formula & space group & method & average volume per atom [Å^3/atom] \\
\hline
Co1 Cu5 Pt4 & C2/m & SevenNet-l3i5 (machine-learned potential) & 13.3 \\